At the TASK level, V_Si near the SiO₂/4H-SiC(112̄0) interface (6.8 Å past interface 1 into 4H-SiC, position bonded to 4 carbon atoms) (remark: one site in one model; the same calculation in HSE06 missed its lab check) shows an effective correlation energy U (charge -2) of 0.48 eV and an effective correlation energy U (charge -3) of 0.46 eV. According to DFT-r2SCAN, As-on-Al substitution close to the Al₂O₃/In₀.₅Ga₀.₅As(001) interface, In₀.₅Ga₀.₅As cation-terminated (2.1 Å into the amorphous Al2O3 from interface 1, the upper cation-terminated (001) face of In0.5Ga0.5As against Al2O3, at a site bonded to 6 O) (remark: one site in one model; includes a wider rearrangement of the stack; not converged with the cell's size; the same calculation in HSE06 missed its lab check) has an effective correlation energy U (charge +1) of -1.43 eV. At the HSE06 (relaxed in HSE06) level, the O-site N dopant in a-InGaZnO₄ (O site, host bond lengths O–Ga 1.92 Å, O–Zn 2.00 Å, O–Ga 2.11 Å, O–In 2.25 Å) (remark: a learned potential made the glass; not checked against measurements, and a related check on crystals missed; one site in one model; includes a lasting rearrangement of the glass) shows an effective correlation energy U of -0.67 eV. According to DFT-r2SCAN, near-interface Zn_Si in an a-SiO₂/a-InGaZnO₄ stack (at a depth of 2.3 Å in amorphous SiO₂ from interface 1, 4-fold coordinated by O) (remark: one site in one model; includes a wider rearrangement of the stack; involves a charge at which the stack's own anions bond to each other; not converged with the cell's size; the same calculation in HSE06 missed its lab check) has an effective correlation energy U (charge 0) of 0.98 eV and an effective correlation energy U (charge -1) of 0.41 eV. According to DFT-r2SCAN, near-interface H interstitial in the o-Hf₀.₅Zr₀.₅O₂(100)/a-SiO₂ stack (1.8 Å deep in the amorphous SiO₂ measured from interface #1, number of bonds: 1 to O for charge +1 e, 1 to Si for charge -1 e) (remark: one site in one model; the H stays a proton, with its electrons on the stack's own atoms; its depth differs with its charge; the same calculation in HSE06 missed its lab check) has an effective correlation energy U (charge 0) of -2.91 eV. According to DFT-HSE06, N on O's site near the interface of SiO2 on Si(001) (at a depth of 1.3 Å in amorphous SiO₂ from interface 2, 2-fold coordinated by Si) (remark: one site in one model; includes a wider rearrangement of the stack; this method missed its lab check) has an effective correlation energy U (charge 0) of 0.10 eV. At the DFT-HSE06 level, N on O's site near the interface of amorphous HfO2 on amorphous In3GaZn2O8 (0.5 Å into the amorphous HfO2 from interface 1, at a site bonded to 2 Hf + 1 In + 1 Zn) (remark: one site in one model; includes a wider rearrangement of the stack; this method missed its lab check) shows an effective correlation energy U (charge 0) of -0.98 eV. At the DFT-r2SCAN level, an O-vacancy defect close to the Al₂O₃-on-InAs(001) interface (InAs termination: In) (1.1 Å into the amorphous Al2O3 from interface 2, the lower cation-terminated (001) face of InAs against Al2O3, at a site bonded to 2 Al + 1 In) (remark: one site in one model; not converged with the cell's size; a lower structure may be missing; the same calculation in HSE06 missed its lab check) shows an effective correlation energy U (charge +1) of -0.69 eV. At the DD-PBE0 level, O_i in a-Ga₂O₃ (at a site where it relaxes in charge state 0 to a peroxide ion, with O–Ga bonds of 1.95 and 1.97 Å on one O and 1.91 and 2.03 Å on the other) (remark: a learned potential made the glass; not checked against measurements, and a related check on crystals missed; a single hole may be bound too weakly; one site in one model; includes a lasting rearrangement of the glass) shows an effective correlation energy U of -0.76 eV. At the TASK level, W_Hf near the a-HfO₂/monolayer WSe₂ interface (at a depth of 1.8 Å in amorphous HfO₂ from interface 1, 5-fold coordinated by O) (remark: one site in one model; includes a wider rearrangement of the stack; the same calculation in HSE06 missed its lab check) shows an effective correlation energy U (charge +1) of 0.98 eV. At the HISS level, O interstitial near the interface of a-Al₂O₃ and the (2̄01) face of β-phase Ga₂O₃ (0.7 Å into the β-Ga2O3 from interface 1, bonded to 3 Ga at charge +1, bonded to 3 Ga at charge -2) (remark: one site in one model; the defect moves or rebonds away from this site; its depth differs with its charge; the same calculation in HSE06 missed its lab check) shows an effective correlation energy U (charge 0) of 3.00 eV. At the HISS level, interstitial oxygen near the interface between amorphous Al₂O₃ and bixbyite In₂O₃(001) (2.7 Å into the amorphous Al₂O₃ layer from interface #2, charge-+2 geometry bonded to 1 Al + 1 In + 1 O, charge--2 geometry bonded to 2 Al + 2 In) (remark: one site in one model; the defect moves or rebonds away from this site; not converged with the cell's size; its depth differs with its charge; the same calculation in HSE06 missed its lab check) shows an effective correlation energy U (charge 0) of 1.78 eV.